{"compound": "VMoNbS6", "space_group": "Cm", "method": "r2SCAN+D3(BJ)", "density of states within about 0.2 eV of the Fermi level [states/eV per atom]": 0.355}
{"compound": "CsNO2", "space_group": "Imm2", "method": "r2SCAN+D3(BJ)", "volume [Å³ per atom]": 25.0}
{"compound": "NiAs-type barium monoxide", "method": "r²SCAN", "volume [Å³ per atom]": 20.5}
{"compound": "AlSiS", "space_group": "R-3m, rhombohedral", "method": "DD-PBE0", "theoretical band gap [eV]": 1.61}
{"compound": "CoAgTe₄", "space_group": "P2/m, monoclinic", "method": "HSE", "density of states within about 0.4 eV of the Fermi level [states/eV per atom]": 0.276}
{"compound": "TaSnS2Se2", "space_group": "P3m1", "method": "r2SCAN+D3(BJ)", "volume [Å³ per atom]": 22.3}
{"compound": "LaYSe₄", "space_group": "C2/m, monoclinic", "method": "MS1", "electron effective mass [electron masses]": 0.61}
{"compound": "MgTi₂C", "space_group": "R3m, rhombohedral", "method": "optB86b-vdW", "density of states within about 0.2 eV of the Fermi level [states/eV per atom]": 0.718, "mean Fermi velocity [10⁵ m/s]": 2.660}
{"compound": "GaAlN₂", "space_group": "R3m, rhombohedral", "system": "+1% uniaxial strain along [11-20]", "method": "GGA-PBEsol", "energy relative to the unstrained cell [meV/atom]": 0.959, "uniaxial stress, positive in tension [GPa]": 2.877}
{"compound": "CdCuOS", "space_group": "P4/nmm, tetragonal", "method": "GGA-PBEsol", "bulk modulus [GPa]": 70}
{"compound": "YHfZr", "space_group": "P3m1, trigonal", "method": "GGA-PBEsol", "remark": "doubtful", "resistivity from phonons at 300 K (in the basal plane) [μΩ cm]": 79.01, "resistivity from phonons at 300 K (along c) [μΩ cm]": 81.22, "electron-phonon coupling constant λ": 1.352, "electrons' mean free path at 300 K [nm]": 1.358}
{"compound": "Be₂ZnCd₃Te₆", "space_group": "P1, triclinic", "method": "SevenNet-0 (machine-learned potential)", "bulk modulus [GPa]": 40}
{"compound": "MnAgAu₂S₄", "space_group": "I-42m, tetragonal", "method": "LDA", "remark": "doubtful: it includes the strain energy of another functional's geometry", "energy of mixing from MnAg3S4 and MnAu3S4 in the I-42m structure [meV/atom]": -4.527}
{"compound": "LaTiP2", "space_group": "R-3m", "system": "on the lattice of LaScP2", "method": "GGA-PBEsol", "density of states within about 0.2 eV of the Fermi level [states/eV per atom]": 0.648, "mean Fermi velocity [10⁵ m/s]": 3.496}
{"compound": "TaVIr₆Al₄", "space_group": "I4/mmm, tetragonal", "method": "r²SCAN", "volume [Å³ per atom]": 13.9}
{"compound": "coloradoite (mercuric telluride)", "method": "GGA-PBEsol", "lattice constant a [Å]": 6.510, "density [g/cm³]": 7.901, "mean distance to the nearest neighbour [Å]": 2.819, "experiment": "a = 6.463 Å (zincblende, 300 K), density = 8.081 g/cm³ (single crystal, 290 K)"}
{"compound": "MgIn₂HfO₆", "space_group": "R3, rhombohedral", "method": "GGA-PBEsol", "lowest optical phonon at the zone centre (negative if imaginary) [cm⁻¹]": 119.2, "mean electronic relative permittivity": 4.504, "long-wavelength refractive index (mean over directions)": 2.122, "birefringence (extraordinary less ordinary index)": -0.068}
{"compound": "Sc₄MoWN₈", "space_group": "F222, orthorhombic", "method": "GGA-PBEsol", "bulk modulus [GPa]": 152}
{"compound": "MgMoN₂", "space_group": "P6₃mc, hexagonal", "method": "PBEsol+DMFT", "largest lasting moment of a d shell in the paramagnet [μB]": 0.000, "largest instantaneous moment of a d shell [μB]": 1.651}
{"compound": "LiO (lithium peroxide)", "space_group": "C2/m, monoclinic", "system": "-3.6% uniaxial strain along [010]", "method": "PET-OMat-S+D3(BJ) (machine-learned potential)", "mean lattice thermal conductivity at 300 K [W/(m K)]": 14.93, "mean lattice thermal conductivity at 300 K with a single isotope of each element [W/(m K)]": 15.06}
{"compound": "Hg₂Cd₂Se₃Te", "space_group": "Pm, monoclinic", "system": "-1.5% biaxial strain in the (100) plane", "method": "r²SCAN", "remark": "without LO-TO splitting", "highest zone-center phonon [cm⁻¹]": 189}
{"compound": "AlHBr", "space_group": "Immm, orthorhombic", "system": "on the lattice of TlHBr", "method": "HISS", "theoretical smallest direct gap [eV]": 2.696}
{"compound": "BaCa₃O₄", "space_group": "P6₃/mmc, hexagonal", "method": "GGA-PBEsol", "elastic Debye temperature [K]": 424.4}
{"compound": "alpha-zinc pyrovanadate", "space_group": "C2/c, monoclinic", "method": "LDA", "theoretical band gap [eV]": 2.38}
{"compound": "Na₂CdSnBr₆", "space_group": "R3, rhombohedral", "method": "GGA-PBEsol", "bulk modulus [GPa]": 24}
{"compound": "NbAgRu", "space_group": "P6₃/mmc, hexagonal", "system": "on the lattice of NbCuAg", "method": "r²SCAN", "mean distance to the nearest neighbour [Å]": 2.605, "mean distance from the Ru site to its 11 nearest neighbours [Å]": 2.771}
{"compound": "In₂HfO₅", "space_group": "Cmcm, orthorhombic", "method": "HSE", "electron effective mass [electron masses]": 0.35}
{"compound": "ZnMnP", "space_group": "P4/nmm, tetragonal", "method": "r²SCAN", "magnetic moment [μB per atom]": 0.79}
{"compound": "MgSc₂ZrO", "space_group": "P4/mmm, tetragonal", "method": "LDA", "volume [Å³ per atom]": 17.0}
{"compound": "Al₃P₂As", "space_group": "I-4m2, tetragonal", "method": "LDA", "remark": "doubtful", "electron effective mass [electron masses]": 0.32}
{"compound": "LaPrSc₂Pt₄Zn₂", "space_group": "C222, orthorhombic", "method": "HSE", "theoretical band gap [eV]": 0.00}
{"compound": "TiGeSi₂O₈", "space_group": "Immm, orthorhombic", "system": "+1.6% biaxial strain in the (001) plane, other dimensions held", "method": "GGA-PBEsol", "theoretical band gap [eV]": 1.58}